Computed values

Calculations on the (110) GeAlAsSe surface (P4/mmm, No. 123) (thickness t = 5.5 Å) with GGA-PBE yield a near-Fermi-level density of states (DOS, window half-width ≈ 0.2 eV) of 0.224 states/eV per atom.
Calculations on a substitutional tellurium impurity at the bromine site (Te<sub>Br</sub>) (site 3 of 3) in cesium tetrabromozincate (Cs<sub>2</sub>ZnBr<sub>4</sub>) (Pnma, No. 62) (1/16 substitution) with rSCAN yield a net μ<sub>spin</sub> per cell of 1 Bohr magnetons and a largest atomic spin magnetic moment of 0.451 Bohr magnetons.